DFT results

Within PET-OMAD-S (machine-learned potential), RhCu (Pm-3m) (at 12 GPa) is found to have a H − H(Cmmm) of 6.240 meV per atom.